Relaxed structures from a DFT study of an adlayer of Al(CH3) on Al-terminated NiAl(100)

They can include metastable forms and reference structures, such as a clean host or a free molecule. Learned potentials proposed many of the starting structures, and made any amorphous part.

A slab (Al57C9H27Ni36), relaxed in rev-vdW-DF2 with the first 48 atoms held:
129
Lattice="10.3862 0 0 -3.9947 9.5872 0 0 0 27.5" pbc="T T F"
Al 1.997 0.4 6
Al 5.992 1.198 6
Al -0.399 1.997 6
Al 3.595 2.796 6
Al 7.59 3.595 6
Al 1.198 4.394 6
Al 5.193 5.193 6
Al -1.198 5.992 6
Al 2.796 6.791 6
Al 6.791 7.59 6
Al 0.399 8.389 6
Al 4.394 9.188 6
Ni 0 0 7.44
Ni 3.995 0.799 7.44
Ni 7.989 1.598 7.44
Ni 1.598 2.397 7.44
Ni 5.593 3.196 7.44
Ni -0.799 3.995 7.44
Ni 3.196 4.794 7.44
Ni 7.19 5.593 7.44
Ni 0.799 6.392 7.44
Ni 4.794 7.19 7.44
Ni -1.598 7.989 7.44
Ni 2.397 8.788 7.44
Al 1.997 0.4 8.881
Al 5.992 1.198 8.881
Al -0.399 1.997 8.881
Al 3.595 2.796 8.881
Al 7.59 3.595 8.881
Al 1.198 4.394 8.881
Al 5.193 5.193 8.881
Al -1.198 5.992 8.881
Al 2.796 6.791 8.881
Al 6.791 7.59 8.881
Al 0.399 8.389 8.881
Al 4.394 9.188 8.881
Ni 0 0 10.321
Ni 3.995 0.799 10.321
Ni 7.989 1.598 10.321
Ni 1.598 2.397 10.321
Ni 5.593 3.196 10.321
Ni -0.799 3.995 10.321
Ni 3.196 4.794 10.321
Ni 7.19 5.593 10.321
Ni 0.799 6.392 10.321
Ni 4.794 7.19 10.321
Ni -1.598 7.989 10.321
Ni 2.397 8.788 10.321
Al 1.982 0.39 11.736
Al 5.997 1.196 11.727
Al -0.394 1.999 11.731
Al 3.591 2.8 11.727
Al 7.586 3.601 11.729
Al 1.189 4.398 11.733
Al 5.2 5.192 11.729
Al -1.199 6.005 11.74
Al 2.796 6.797 11.731
Al 6.803 7.595 11.74
Al 0.397 8.371 11.736
Al 4.401 9.18 11.733
Ni 3.976 0.772 13.113
Ni 8.015 1.607 13.138
Ni 1.61 2.403 13.143
Ni 5.576 3.172 13.14
Ni 3.195 4.821 13.138
Ni 2.398 8.802 13.144
Ni -0.83 4.013 13.185
Ni 7.2 5.606 13.165
Ni 0.796 6.366 13.185
Ni 4.822 7.169 13.185
Ni -1.583 8.012 13.234
Ni 6.369 9.575 13.185
Al 5.974 1.194 14.615
Al -0.38 2.019 14.604
Al 3.598 2.778 14.615
Al 7.533 3.56 14.623
Al 1.227 4.349 14.634
Al 5.183 5.128 14.622
Al 2.81 6.817 14.604
Al 4.342 9.196 14.634
Al 2.001 0.474 14.656
Al -1.196 5.992 14.659
Al 6.789 7.592 14.659
Al 0.466 8.42 14.656
Al -0.024 0.143 16.481
Al 4.085 0.933 16.506
Al 7.793 1.553 16.509
Al -0.756 3.927 16.498
Al 3.23 4.597 16.508
Al 7.098 5.455 16.513
Al 0.94 6.424 16.481
Al 4.716 7.205 16.5
Al -1.559 8.048 16.497
H 6.139 4.013 18.314
C 0.384 0.618 18.367
C 6.748 4.926 18.396
C 1.223 6.987 18.366
C -1.795 7.691 18.45
H 1.467 0.56 18.514
C 4.19 1.096 18.483
C 7.502 1.344 18.461
H 0.083 1.657 18.523
C -0.47 3.946 18.471
C 3.15 4.25 18.461
H 2.298 7.107 18.521
C 4.622 7.473 18.473
H 0.757 7.966 18.508
H 6.82 0.494 18.598
H 2.63 3.292 18.599
H 4.783 1.988 18.724
H 0.573 3.687 18.695
H -1.387 6.709 18.71
H -2.858 7.692 18.712
H 3.983 8.337 18.699
H 3.204 1.221 18.948
H 7.021 2.233 18.89
H 4.156 4.15 18.89
H -0.661 4.941 18.887
H 5.614 7.676 18.892
H 4.684 0.235 18.951
H 8.419 1.142 19.024
H -1.131 3.237 18.985
H 7.651 4.685 18.963
H 2.609 5.018 19.023
H 6.177 5.667 18.963
H 4.219 6.591 18.987
H 0.834 6.304 19.13
H -1.292 8.443 19.072
H 6.29 9.584 19.129

A slab (Al58C10H30Ni36), relaxed in rev-vdW-DF2 with the first 48 atoms held:
134
Lattice="10.3862 0 0 -3.9947 9.5872 0 0 0 27.5" pbc="T T F"
Al 1.997 0.4 6
Al 5.992 1.198 6
Al -0.399 1.997 6
Al 3.595 2.796 6
Al 7.59 3.595 6
Al 1.198 4.394 6
Al 5.193 5.193 6
Al -1.198 5.992 6
Al 2.796 6.791 6
Al 6.791 7.59 6
Al 0.399 8.389 6
Al 4.394 9.188 6
Ni 0 0 7.44
Ni 3.995 0.799 7.44
Ni 7.989 1.598 7.44
Ni 1.598 2.397 7.44
Ni 5.593 3.196 7.44
Ni -0.799 3.995 7.44
Ni 3.196 4.794 7.44
Ni 7.19 5.593 7.44
Ni 0.799 6.392 7.44
Ni 4.794 7.19 7.44
Ni -1.598 7.989 7.44
Ni 2.397 8.788 7.44
Al 1.997 0.4 8.881
Al 5.992 1.198 8.881
Al -0.399 1.997 8.881
Al 3.595 2.796 8.881
Al 7.59 3.595 8.881
Al 1.198 4.394 8.881
Al 5.193 5.193 8.881
Al -1.198 5.992 8.881
Al 2.796 6.791 8.881
Al 6.791 7.59 8.881
Al 0.399 8.389 8.881
Al 4.394 9.188 8.881
Ni 0 0 10.321
Ni 3.995 0.799 10.321
Ni 7.989 1.598 10.321
Ni 1.598 2.397 10.321
Ni 5.593 3.196 10.321
Ni -0.799 3.995 10.321
Ni 3.196 4.794 10.321
Ni 7.19 5.593 10.321
Ni 0.799 6.392 10.321
Ni 4.794 7.19 10.321
Ni -1.598 7.989 10.321
Ni 2.397 8.788 10.321
Al 1.985 0.385 11.723
Al 5.998 1.188 11.723
Al -0.406 1.995 11.727
Al 3.595 2.796 11.71
Al 7.596 3.598 11.727
Al 1.193 4.404 11.723
Al 5.205 5.207 11.723
Al -1.194 6.001 11.738
Al 2.797 6.81 11.731
Al 6.791 7.59 11.737
Al 0.399 8.37 11.731
Al 4.39 9.179 11.737
Ni 3.977 0.766 13.115
Ni 1.602 2.409 13.118
Ni 5.589 3.183 13.119
Ni 3.214 4.827 13.115
Ni 7.996 1.587 13.185
Ni -0.806 4.006 13.186
Ni 7.206 5.615 13.176
Ni 0.812 6.373 13.204
Ni 4.796 7.188 13.236
Ni -1.6 7.992 13.235
Ni 2.384 8.807 13.203
Ni 6.376 9.565 13.175
Al 1.978 0.461 14.614
Al 5.923 1.255 14.627
Al -0.362 2.008 14.593
Al 3.595 2.796 14.552
Al 7.553 3.584 14.594
Al 1.268 4.337 14.627
Al 5.213 5.131 14.614
Al 2.803 6.791 14.638
Al 0.393 8.389 14.638
Al -1.17 5.97 14.665
Al 6.792 7.59 14.673
Al 4.366 9.21 14.665
Al 0.04 0.17 16.526
Al 3.835 1.048 16.511
Al 7.881 1.692 16.491
Al -0.69 3.901 16.49
Al 3.356 4.545 16.511
Al 7.151 5.422 16.527
Al 4.77 7.167 16.515
Al -1.573 8.012 16.517
Al 0.975 6.252 16.559
Al 2.221 8.927 16.559
C 3.328 1.321 18.407
C 7.415 1.92 18.415
H 2.528 2.068 18.382
H 6.337 2.127 18.439
H 0.858 3.466 18.435
H 4.667 3.526 18.378
C -0.22 3.673 18.413
C 3.866 4.272 18.406
C 0.19 0.505 18.48
C 7.004 5.088 18.482
C 1.441 6.153 18.503
C -1.587 7.557 18.462
C 4.786 7.624 18.459
C 1.758 9.028 18.505
H 0.803 1.397 18.608
H 6.392 4.197 18.614
H -1.209 6.539 18.588
H 4.41 8.643 18.584
H 2.376 6.692 18.656
H 0.824 8.489 18.659
H 5.59 0.467 18.813
H 1.605 5.126 18.812
H -2.609 7.568 18.848
H 5.809 7.613 18.844
H 2.931 0.417 18.869
H 9.602 0.69 18.939
H -0.718 2.819 18.865
H 7.915 2.773 18.866
H 7.98 4.904 18.94
H 4.264 5.177 18.868
H 7.605 1.037 19.033
H 4.128 1.71 19.044
H 3.067 3.883 19.045
H -0.409 4.556 19.031
H 6.523 5.903 19.026
H -3.322 9.278 19.023
H 4.18 6.961 19.086
H -0.981 8.222 19.086
H 0.688 6.585 19.168
H 2.512 8.594 19.167

A slab (Al58C10H30Ni36), relaxed in rev-vdW-DF2 with the first 48 atoms held:
134
Lattice="10.3862 0 0 -3.9947 9.5872 0 0 0 27.5" pbc="T T F"
Al 1.997 0.4 6
Al 5.992 1.198 6
Al -0.399 1.997 6
Al 3.595 2.796 6
Al 7.59 3.595 6
Al 1.198 4.394 6
Al 5.193 5.193 6
Al -1.198 5.992 6
Al 2.796 6.791 6
Al 6.791 7.59 6
Al 0.399 8.389 6
Al 4.394 9.188 6
Ni 0 0 7.44
Ni 3.995 0.799 7.44
Ni 7.989 1.598 7.44
Ni 1.598 2.397 7.44
Ni 5.593 3.196 7.44
Ni -0.799 3.995 7.44
Ni 3.196 4.794 7.44
Ni 7.19 5.593 7.44
Ni 0.799 6.392 7.44
Ni 4.794 7.19 7.44
Ni -1.598 7.989 7.44
Ni 2.397 8.788 7.44
Al 1.997 0.4 8.881
Al 5.992 1.198 8.881
Al -0.399 1.997 8.881
Al 3.595 2.796 8.881
Al 7.59 3.595 8.881
Al 1.198 4.394 8.881
Al 5.193 5.193 8.881
Al -1.198 5.992 8.881
Al 2.796 6.791 8.881
Al 6.791 7.59 8.881
Al 0.399 8.389 8.881
Al 4.394 9.188 8.881
Ni 0 0 10.321
Ni 3.995 0.799 10.321
Ni 7.989 1.598 10.321
Ni 1.598 2.397 10.321
Ni 5.593 3.196 10.321
Ni -0.799 3.995 10.321
Ni 3.196 4.794 10.321
Ni 7.19 5.593 10.321
Ni 0.799 6.392 10.321
Ni 4.794 7.19 10.321
Ni -1.598 7.989 10.321
Ni 2.397 8.788 10.321
Al 2.007 0.408 11.738
Al 5.984 1.179 11.725
Al -0.389 1.996 11.722
Al 3.578 2.785 11.729
Al 7.589 3.597 11.707
Al 1.212 4.402 11.729
Al 5.183 5.196 11.722
Al -1.189 6.012 11.723
Al 2.789 6.783 11.739
Al 6.79 7.599 11.73
Al 0.401 8.389 11.739
Al 4.395 9.178 11.729
Ni 7.998 1.603 13.119
Ni 5.571 3.172 13.106
Ni -0.782 4.023 13.108
Ni 7.187 5.596 13.119
Ni 0.015 0.003 13.18
Ni 4.004 0.796 13.238
Ni 1.57 2.405 13.206
Ni 3.21 4.778 13.197
Ni 0.795 6.392 13.232
Ni 4.777 7.183 13.19
Ni -1.58 8.018 13.181
Ni 2.386 8.759 13.187
Al 7.59 3.602 14.539
Al 6.064 1.207 14.618
Al -0.491 2.034 14.631
Al 3.601 2.799 14.627
Al 1.182 4.394 14.636
Al 5.265 5.139 14.616
Al -1.262 5.994 14.619
Al 6.804 7.562 14.601
Al 4.393 9.216 14.592
Al 1.966 0.426 14.664
Al 2.824 6.751 14.672
Al 0.407 8.388 14.678
Al 10.239 0.053 16.499
Al 4.03 0.861 16.494
Al 5.912 3.15 16.507
Al -1.127 4.058 16.52
Al 0.774 6.336 16.511
Al 4.926 7.089 16.474
Al -1.704 7.936 16.533
Al 2.548 8.866 16.532
Al 1.38 2.49 16.551
Al 3.384 4.652 16.596
H 7.383 2.304 18.346
H 5.866 5.587 18.292
C 5.6 6.65 18.294
C 9.767 0.201 18.431
C 3.689 1.037 18.444
C 6.4 2.79 18.399
C -1.538 4.506 18.408
H 7.895 5.05 18.386
H 9.043 1.023 18.515
C 0.95 2.734 18.486
C 1.16 6.38 18.461
H 6.51 7.223 18.46
C -1.733 7.9 18.53
C 2.701 9.011 18.515
C 3.586 4.497 18.588
H 2.171 6.754 18.605
H 2.691 0.667 18.677
H 3.739 2.089 18.732
H -0.075 2.432 18.681
H 1.013 3.791 18.735
H 7.046 0.419 18.796
H 4.572 4.104 18.839
H -0.783 5.159 18.846
H 5.292 8.889 18.81
H 5.709 2.109 18.896
H 1.118 5.395 18.929
H -1.892 6.885 18.902
H -0.788 8.271 18.93
H 3.416 8.278 18.907
H -2.523 8.543 18.931
H 6.506 3.685 19.02
H 2.842 3.836 19.029
H 0.477 7.034 19.006
H 1.744 8.823 19.007
H 0.23 0.432 19.08
H 4.409 0.48 19.052
H 8.737 3.639 19.064
H 3.49 5.469 19.073
H 4.925 6.829 19.14
H 1.602 2.178 19.167

A slab (Al58C10H30Ni36), relaxed in rev-vdW-DF2 with the first 48 atoms held:
134
Lattice="10.3862 0 0 -3.9947 9.5872 0 0 0 27.5" pbc="T T F"
Al 1.997 0.4 6
Al 5.992 1.198 6
Al -0.399 1.997 6
Al 3.595 2.796 6
Al 7.59 3.595 6
Al 1.198 4.394 6
Al 5.193 5.193 6
Al -1.198 5.992 6
Al 2.796 6.791 6
Al 6.791 7.59 6
Al 0.399 8.389 6
Al 4.394 9.188 6
Ni 0 0 7.44
Ni 3.995 0.799 7.44
Ni 7.989 1.598 7.44
Ni 1.598 2.397 7.44
Ni 5.593 3.196 7.44
Ni -0.799 3.995 7.44
Ni 3.196 4.794 7.44
Ni 7.19 5.593 7.44
Ni 0.799 6.392 7.44
Ni 4.794 7.19 7.44
Ni -1.598 7.989 7.44
Ni 2.397 8.788 7.44
Al 1.997 0.4 8.881
Al 5.992 1.198 8.881
Al -0.399 1.997 8.881
Al 3.595 2.796 8.881
Al 7.59 3.595 8.881
Al 1.198 4.394 8.881
Al 5.193 5.193 8.881
Al -1.198 5.992 8.881
Al 2.796 6.791 8.881
Al 6.791 7.59 8.881
Al 0.399 8.389 8.881
Al 4.394 9.188 8.881
Ni 0 0 10.321
Ni 3.995 0.799 10.321
Ni 7.989 1.598 10.321
Ni 1.598 2.397 10.321
Ni 5.593 3.196 10.321
Ni -0.799 3.995 10.321
Ni 3.196 4.794 10.321
Ni 7.19 5.593 10.321
Ni 0.799 6.392 10.321
Ni 4.794 7.19 10.321
Ni -1.598 7.989 10.321
Ni 2.397 8.788 10.321
Al 2.007 0.412 11.723
Al 5.979 1.182 11.734
Al -0.395 2 11.716
Al 3.595 2.796 11.727
Al 7.586 3.593 11.715
Al 1.212 4.41 11.735
Al 5.183 5.18 11.723
Al -1.19 5.998 11.728
Al 2.782 6.786 11.742
Al 6.791 7.59 11.718
Al 0.414 8.393 11.742
Al 4.386 9.182 11.727
Ni 7.982 1.595 13.144
Ni -0.791 3.996 13.144
Ni 7.165 5.596 13.129
Ni 4.775 7.163 13.137
Ni -1.578 8.016 13.137
Ni -3.969 9.583 13.13
Ni 3.958 0.809 13.226
Ni 1.611 2.428 13.158
Ni 5.58 3.164 13.158
Ni 3.233 4.782 13.227
Ni 0.793 6.397 13.239
Ni 2.403 8.782 13.238
Al 6.002 1.198 14.64
Al -0.386 1.994 14.564
Al 7.577 3.598 14.563
Al 1.189 4.393 14.64
Al -1.279 6.005 14.593
Al 6.791 7.589 14.58
Al 4.474 9.173 14.592
Al 1.906 0.413 14.676
Al 3.596 2.795 14.663
Al 5.286 5.178 14.676
Al 2.837 6.769 14.66
Al 0.359 8.411 14.66
Al 3.858 0.806 16.546
Al 8.229 1.483 16.481
Al -1.037 4.106 16.48
Al 3.333 4.785 16.543
Al 0.719 6.386 16.476
Al 5.032 7.251 16.523
Al -1.838 7.927 16.523
Al 2.476 8.794 16.478
Al 1.396 2.451 16.58
Al 5.797 3.14 16.579
H 9.912 0.552 18.058
H 7.666 5.03 18.062
C 8.937 1.014 18.276
C -1.742 4.575 18.277
C 3.508 0.939 18.503
C 1.066 2.687 18.545
C 6.13 2.899 18.543
C 3.684 4.639 18.498
C 0.944 6.218 18.45
C 5.256 7.258 18.497
C -2.064 7.912 18.497
C 2.26 8.958 18.453
H 2.507 0.566 18.705
H 7.055 2.341 18.713
H 0.145 3.251 18.717
H 4.681 5.019 18.706
H 1.911 6.622 18.747
H 8.326 0.284 18.805
H 6.293 0.419 18.758
H 3.52 1.978 18.829
H 3.682 3.596 18.81
H 0.9 5.169 18.753
H -1.133 5.311 18.8
H 5.986 6.487 18.776
H -2.45 6.947 18.832
H 5.638 8.223 18.839
H 1.297 8.547 18.754
H -2.792 8.684 18.78
H 9.106 1.86 18.947
H 0.955 1.721 19.047
H 5.323 2.346 19.025
H 1.878 3.229 19.031
H 8.483 3.731 18.952
H 0.168 6.77 18.991
H 4.327 7.043 19.032
H -1.135 8.121 19.034
H 3.041 8.409 18.989
H 4.209 0.385 19.127
H 6.232 3.862 19.051
H 2.976 5.178 19.129

A slab (Al58C10H30Ni36), relaxed in rev-vdW-DF2 with the first 48 atoms held:
134
Lattice="10.3862 0 0 -3.9947 9.5872 0 0 0 27.5" pbc="T T F"
Al 1.997 0.4 6
Al 5.992 1.198 6
Al -0.399 1.997 6
Al 3.595 2.796 6
Al 7.59 3.595 6
Al 1.198 4.394 6
Al 5.193 5.193 6
Al -1.198 5.992 6
Al 2.796 6.791 6
Al 6.791 7.59 6
Al 0.399 8.389 6
Al 4.394 9.188 6
Ni 0 0 7.44
Ni 3.995 0.799 7.44
Ni 7.989 1.598 7.44
Ni 1.598 2.397 7.44
Ni 5.593 3.196 7.44
Ni -0.799 3.995 7.44
Ni 3.196 4.794 7.44
Ni 7.19 5.593 7.44
Ni 0.799 6.392 7.44
Ni 4.794 7.19 7.44
Ni -1.598 7.989 7.44
Ni 2.397 8.788 7.44
Al 1.997 0.4 8.881
Al 5.992 1.198 8.881
Al -0.399 1.997 8.881
Al 3.595 2.796 8.881
Al 7.59 3.595 8.881
Al 1.198 4.394 8.881
Al 5.193 5.193 8.881
Al -1.198 5.992 8.881
Al 2.796 6.791 8.881
Al 6.791 7.59 8.881
Al 0.399 8.389 8.881
Al 4.394 9.188 8.881
Ni 0 0 10.321
Ni 3.995 0.799 10.321
Ni 7.989 1.598 10.321
Ni 1.598 2.397 10.321
Ni 5.593 3.196 10.321
Ni -0.799 3.995 10.321
Ni 3.196 4.794 10.321
Ni 7.19 5.593 10.321
Ni 0.799 6.392 10.321
Ni 4.794 7.19 10.321
Ni -1.598 7.989 10.321
Ni 2.397 8.788 10.321
Al 2.011 0.416 11.734
Al 5.982 1.186 11.723
Al -0.391 2.003 11.727
Al 3.581 2.792 11.742
Al 7.59 3.596 11.718
Al 1.213 4.399 11.742
Al 5.185 5.188 11.728
Al -1.188 6.005 11.723
Al 2.783 6.775 11.735
Al 6.795 7.593 11.716
Al 0.399 8.389 11.727
Al 4.391 9.186 11.716
Ni 0.007 0.003 13.144
Ni 7.964 1.603 13.129
Ni 5.573 3.17 13.137
Ni -0.78 4.022 13.136
Ni 7.215 5.589 13.129
Ni 4.787 7.189 13.144
Ni 4.032 0.789 13.226
Ni 1.593 2.403 13.237
Ni 3.202 4.788 13.238
Ni 0.762 6.404 13.227
Ni -1.585 8.022 13.158
Ni 2.384 8.758 13.158
Al 1.988 0.4 14.64
Al -0.48 2.013 14.592
Al 7.59 3.596 14.58
Al 5.274 5.18 14.592
Al 2.806 6.793 14.64
Al 6.804 7.588 14.563
Al 4.381 9.192 14.563
Al 6.084 1.185 14.676
Al 3.636 2.775 14.66
Al 1.158 4.416 14.659
Al -1.29 6.008 14.675
Al 0.4 8.391 14.663
Al 10.149 0.114 16.479
Al 4.133 0.792 16.547
Al 1.519 2.392 16.477
Al 5.834 3.26 16.524
Al -1.037 3.936 16.522
Al 3.276 4.8 16.477
Al 0.664 6.4 16.541
Al 5.031 7.079 16.48
Al -1.8 8.046 16.579
Al 2.599 8.736 16.579
H 8.467 1.049 18.055
H 6.717 6.158 18.06
C 9.441 0.585 18.274
C 5.738 6.612 18.277
C 4.485 0.664 18.504
C 1.737 2.228 18.452
C 6.065 3.276 18.497
C -1.255 3.93 18.497
C 3.053 4.969 18.451
C 0.315 6.552 18.496
C -2.134 8.288 18.542
C 2.929 8.501 18.544
H 5.487 1.035 18.704
H 2.086 4.566 18.75
H -0.68 6.169 18.708
H 3.849 7.935 18.717
H -3.06 8.844 18.712
H 1.7 1.179 18.756
H -0.333 1.314 18.801
H 6.794 2.504 18.779
H 2.699 2.641 18.752
H 8.751 2.965 18.841
H 6.453 4.242 18.83
H 8.402 4.701 18.779
H 5.131 5.875 18.799
H 3.099 6.018 18.753
H 0.314 7.597 18.8
H 0.474 9.215 18.836
H 5.276 9.327 18.944
H 0.955 2.776 18.988
H 5.138 3.068 19.038
H -0.324 4.147 19.029
H 3.829 4.415 18.991
H 5.898 7.456 18.951
H 2.117 7.961 19.031
H -1.328 8.842 19.025
H 3.042 9.467 19.045
H 3.786 1.224 19.128
H 1.027 6.019 19.128
H -2.235 7.324 19.05

A slab (Al59C11H33Ni36), relaxed in rev-vdW-DF2 with the first 48 atoms held:
139
Lattice="10.3862 0 0 -3.9947 9.5872 0 0 0 27.5" pbc="T T F"
Al 1.997 0.4 6
Al 5.992 1.198 6
Al -0.399 1.997 6
Al 3.595 2.796 6
Al 7.59 3.595 6
Al 1.198 4.394 6
Al 5.193 5.193 6
Al -1.198 5.992 6
Al 2.796 6.791 6
Al 6.791 7.59 6
Al 0.399 8.389 6
Al 4.394 9.188 6
Ni 0 0 7.44
Ni 3.995 0.799 7.44
Ni 7.989 1.598 7.44
Ni 1.598 2.397 7.44
Ni 5.593 3.196 7.44
Ni -0.799 3.995 7.44
Ni 3.196 4.794 7.44
Ni 7.19 5.593 7.44
Ni 0.799 6.392 7.44
Ni 4.794 7.19 7.44
Ni -1.598 7.989 7.44
Ni 2.397 8.788 7.44
Al 1.997 0.4 8.881
Al 5.992 1.198 8.881
Al -0.399 1.997 8.881
Al 3.595 2.796 8.881
Al 7.59 3.595 8.881
Al 1.198 4.394 8.881
Al 5.193 5.193 8.881
Al -1.198 5.992 8.881
Al 2.796 6.791 8.881
Al 6.791 7.59 8.881
Al 0.399 8.389 8.881
Al 4.394 9.188 8.881
Ni 0 0 10.321
Ni 3.995 0.799 10.321
Ni 7.989 1.598 10.321
Ni 1.598 2.397 10.321
Ni 5.593 3.196 10.321
Ni -0.799 3.995 10.321
Ni 3.196 4.794 10.321
Ni 7.19 5.593 10.321
Ni 0.799 6.392 10.321
Ni 4.794 7.19 10.321
Ni -1.598 7.989 10.321
Ni 2.397 8.788 10.321
Al 2.013 0.391 11.699
Al 6 1.18 11.74
Al -0.405 1.997 11.712
Al 3.613 2.807 11.707
Al 7.594 3.625 11.721
Al 1.199 4.424 11.73
Al 0.422 8.379 11.748
Al 5.183 5.236 11.776
Al -1.219 5.975 11.751
Al 2.807 6.804 11.81
Al 6.762 7.557 11.755
Al 4.367 9.156 11.774
Ni 1.615 2.431 13.04
Ni 4 0.794 13.114
Ni 7.963 1.665 13.13
Ni 5.611 3.24 13.108
Ni -3.945 9.564 13.092
Ni -0.81 3.957 13.183
Ni 0.707 6.386 13.198
Ni -1.593 7.957 13.208
Ni 3.238 4.738 13.273
Ni 7.193 5.592 13.268
Ni 2.366 8.83 13.39
Ni 4.791 7.111 13.487
Al 1.972 0.477 14.487
Al 4.523 9.348 14.51
Al 5.892 1.381 14.642
Al -0.327 1.942 14.566
Al 3.542 2.707 14.57
Al 1.196 4.324 14.579
Al 2.622 6.655 14.622
Al 6.92 7.631 14.594
Al 0.285 8.41 14.622
Al 7.576 3.603 14.651
Al -1.14 5.918 14.736
Al 5.216 5.012 14.768
Al 4.866 7.301 16.102
Al 2.528 8.855 16.102
Al 7.821 1.64 16.518
Al -0.804 3.812 16.451
H 3.655 0.316 16.614
C -0.039 8.84 16.587
Al 1.518 2.036 16.674
C 6.882 7.711 16.745
H -2.841 8.591 16.674
H -0.936 8.264 16.864
Al 4.339 2.608 17.03
H 7.466 6.828 17.046
H 0.648 8.705 17.441
Al 4.858 5.131 17.53
Al 0.031 5.999 17.567
Al 2.706 6.772 17.606
H 6.267 7.983 17.628
Al 2.36 4.243 18.088
H 0.117 0.457 18.197
C 1.063 0.994 18.341
H 1.846 0.243 18.532
C 7.781 1.296 18.505
C -0.878 4.022 18.514
H 6.989 0.534 18.648
H -0.723 2.946 18.689
H 4.927 0.692 18.763
C 4.51 1.705 18.816
H 8.474 4.28 18.784
H 8.736 0.906 18.877
H 7.493 2.159 19.121
H -1.884 6.824 19.149
C -0.795 6.976 19.107
H -0.606 8.056 19.116
H 0.972 1.611 19.247
C 5.964 5.129 19.192
H 3.522 1.63 19.293
H 6.526 4.188 19.282
H -0.221 4.485 19.265
H 6.67 5.965 19.283
H 5.15 2.306 19.48
Al 3.258 8.141 19.8
H 5.92 8.24 19.751
H -0.376 6.558 20.039
C 2.172 4.111 20.086
H 5.284 5.178 20.058
H 1.576 3.253 20.43
H 3.18 4.003 20.519
H 1.725 5.023 20.516
C 5.105 8.267 20.487
H 0.868 8.841 20.69
C 1.859 8.617 21.104
H 5.205 9.201 21.066
H 5.277 7.432 21.188
H 2.19 9.485 21.698
H 1.74 7.771 21.805

A slab (Al59C11H33Ni36), relaxed in rev-vdW-DF2 with the first 48 atoms held:
139
Lattice="10.3862 0 0 -3.9947 9.5872 0 0 0 27.5" pbc="T T F"
Al 1.997 0.4 6
Al 5.992 1.198 6
Al -0.399 1.997 6
Al 3.595 2.796 6
Al 7.59 3.595 6
Al 1.198 4.394 6
Al 5.193 5.193 6
Al -1.198 5.992 6
Al 2.796 6.791 6
Al 6.791 7.59 6
Al 0.399 8.389 6
Al 4.394 9.188 6
Ni 0 0 7.44
Ni 3.995 0.799 7.44
Ni 7.989 1.598 7.44
Ni 1.598 2.397 7.44
Ni 5.593 3.196 7.44
Ni -0.799 3.995 7.44
Ni 3.196 4.794 7.44
Ni 7.19 5.593 7.44
Ni 0.799 6.392 7.44
Ni 4.794 7.19 7.44
Ni -1.598 7.989 7.44
Ni 2.397 8.788 7.44
Al 1.997 0.4 8.881
Al 5.992 1.198 8.881
Al -0.399 1.997 8.881
Al 3.595 2.796 8.881
Al 7.59 3.595 8.881
Al 1.198 4.394 8.881
Al 5.193 5.193 8.881
Al -1.198 5.992 8.881
Al 2.796 6.791 8.881
Al 6.791 7.59 8.881
Al 0.399 8.389 8.881
Al 4.394 9.188 8.881
Ni 0 0 10.321
Ni 3.995 0.799 10.321
Ni 7.989 1.598 10.321
Ni 1.598 2.397 10.321
Ni 5.593 3.196 10.321
Ni -0.799 3.995 10.321
Ni 3.196 4.794 10.321
Ni 7.19 5.593 10.321
Ni 0.799 6.392 10.321
Ni 4.794 7.19 10.321
Ni -1.598 7.989 10.321
Ni 2.397 8.788 10.321
Al 2.003 0.399 11.729
Al 5.994 1.2 11.729
Al -0.41 2.004 11.724
Al 3.595 2.787 11.722
Al 7.589 3.593 11.729
Al 1.199 4.385 11.723
Al 5.202 5.197 11.722
Al -1.206 5.987 11.714
Al 2.805 6.794 11.723
Al 6.793 7.585 11.729
Al 0.402 8.398 11.714
Al 4.384 9.195 11.724
Ni 0.78 6.404 13.141
Ni 10.368 0.013 13.162
Ni 4.023 0.784 13.213
Ni 7.975 1.607 13.225
Ni 1.59 2.372 13.178
Ni 5.593 3.196 13.191
Ni -0.81 4.011 13.186
Ni 3.2 4.791 13.153
Ni 7.215 5.573 13.213
Ni 4.813 7.207 13.178
Ni -1.582 7.979 13.155
Ni 2.377 8.793 13.186
Al 1.989 0.356 14.611
Al -0.378 2.006 14.608
Al 3.579 2.797 14.579
Al 1.174 4.412 14.58
Al 5.186 5.208 14.579
Al -1.147 6.033 14.64
Al 2.77 6.807 14.58
Al 6.827 7.615 14.611
Al 0.381 8.325 14.64
Al 4.395 9.165 14.608
Al 5.99 1.192 14.658
Al 7.595 3.599 14.658
Al 3.959 0.749 16.417
Al 8.033 1.568 16.447
Al 3.144 4.827 16.35
Al 7.222 5.644 16.416
Al 1.629 2.392 16.488
Al -0.725 4.028 16.544
Al 4.809 7.164 16.489
Al 2.395 8.707 16.543
Al -3.936 9.548 16.516
Al 5.484 3.269 16.577
Al 0.002 6.922 17.002
H 1.331 4.979 18.011
H 2.308 6.445 18.01
C 2.351 5.358 18.064
C 3.718 0.24 18.302
C 7.6 6.062 18.302
C 7.638 1.833 18.358
C 2.028 2.494 18.447
C 4.87 6.757 18.448
H -2.89 7.145 18.422
H -1.317 9.508 18.423
H 3.091 2.698 18.54
H 5.088 5.697 18.543
H -1.759 5.81 18.509
H 0.35 8.975 18.51
C -3.977 9.576 18.517
H 6.647 1.447 18.562
H 7.614 2.896 18.561
C 5.218 3.446 18.571
C -0.679 3.776 18.551
C 2.644 8.763 18.55
H -0.515 2.719 18.759
H 4.335 4.035 18.821
H 3.683 9.018 18.76
H 0.068 1.012 18.893
H 5.484 9.137 18.894
H 8.345 1.362 19.046
H 1.825 1.562 18.965
H 5.109 2.462 19.039
H 1.501 3.281 18.969
H 6.084 3.923 19.039
H -1.609 4.069 19.035
H 0.118 4.329 19.043
H 2.773 5.078 19.035
H 3.942 6.944 18.971
C -0.071 6.971 19.047
H 5.654 7.302 18.965
H 2.44 7.815 19.043
H -3.139 9.017 18.96
H 2.015 9.509 19.034
H 3.94 0.997 19.057
H 6.986 5.566 19.057
H -0.939 7.549 19.38
H -0.151 5.974 19.485
H 0.818 7.428 19.485
